DFT results

amorphous-phase TiO2, reaction Ti-O + H2S → Ti-SH + H-O of one molecule with one Ti-O bond, for one representative 1.96 Å Ti–O bond, attacked Ti coordinated by 6 O, leaving O by 3 Ti, at 99° and 102° to the breaking bond; transition-state theory on r2SCAN+rVV10 (remark: not checked against measurements; a learned potential made the glass; other bonds change too; the attacked bond doesn't fully break; no tunnelling or back reaction); log10 of the prefactor in s⁻¹ (including the zero-point term, 25 °C) 14.4; log10 of the prefactor in s⁻¹ (including the zero-point term, 400 °C) 13.7; log10 of the prefactor in s⁻¹ (including the zero-point term, 900 °C) 13.5